[r2SCAN+rVV10] Ag3InCl8 (C2/m): layer exfoliation energy = 13.4 meV Å⁻², exfoliation energy per atom = 57 meV atom⁻¹, density of states D(E_F) of the free-standing layer = 0.55 per eV per atom, monolayer work function = 6.95 eV, net magnetic moment of the monolayer = 0.80 μB per formula unit
[r2SCAN+rVV10] MoTeS (R3m): layer exfoliation energy = 28.1 meV Å⁻², exfoliation energy per atom = 91 meV atom⁻¹, interlayer binding energy for an energetically more favourable stacking = 29.0 meV Å⁻², vacuum level difference between the two sides of the monolayer = 1.51 eV
[r2SCAN+rVV10] Sr2LaIr (Amm2): layer exfoliation energy = 48.9 meV Å⁻², exfoliation energy per atom = 205 meV atom⁻¹, density of states D(E_F) of the free-standing layer = 0.61 per eV per atom, vacuum level difference between the two sides of the monolayer = 0.11 eV, overall nucleus-to-nucleus thickness of the 2D sheet = 5.56 angstrom
[r2SCAN+rVV10] ScTa2S6 (C2/m): layer exfoliation energy = 20.6 meV Å⁻², exfoliation energy per atom = 72 meV atom⁻¹, interlayer binding energy for an energetically more favourable stacking = 20.8 meV Å⁻², density of states D(E_F) of the free-standing layer = 0.34 per eV per atom, monolayer work function = 5.39 eV
[r2SCAN+rVV10] Al2Si2O5(OH)4 (P1): layer exfoliation energy = 32.2 meV Å⁻², exfoliation energy per atom = 44 meV atom⁻¹, rigid-layer exfoliation energy = 64.5 meV Å⁻², vacuum level difference between the two sides of the monolayer = 1.90 eV
[r2SCAN+rVV10] AgMo6Te6 (C2/m): layer exfoliation energy = 22.3 meV Å⁻², exfoliation energy per atom = 72 meV atom⁻¹, density of states D(E_F) of the free-standing layer = 0.32 per eV per atom, monolayer work function = 4.97 eV, overall nucleus-to-nucleus thickness of the 2D sheet = 6.40 angstrom
[r2SCAN+rVV10] Pd2S3 (Cmcm): layer exfoliation energy = 18.9 meV Å⁻², exfoliation energy per atom = 63 meV atom⁻¹, monolayer E_vac − E_VBM = 5.15 eV, depth of the monolayer conduction band minimum below the vacuum level = 4.62 eV
[r2SCAN+rVV10] Mg3Si4O10(OH)2 (P-1): layer exfoliation energy = 15.7 meV Å⁻², exfoliation energy per atom = 18 meV atom⁻¹, monolayer E_vac − E_VBM = 8.47 eV, depth of the monolayer conduction band minimum below the vacuum level = 2.19 eV, overall nucleus-to-nucleus thickness of the 2D sheet = 6.53 angstrom